First-principles data

Ge4Se3S [P-1, no. 2], I_Se center, atomically ordered alloy, substitution at the 2i Wyckoff site, 3 neighbouring Ge atoms, average site–Ge distance 2.57 Å by r²SCAN+rVV10 => nearest-neighbor I-Ge distance (charge state +1) 2.83 Å, displacement of I from the lattice site in charge state +1 0.03 Å, nearest-neighbor I-Ge distance (charge state -1) 2.94 Å, displacement of I from the lattice site in charge state -1 0.12 Å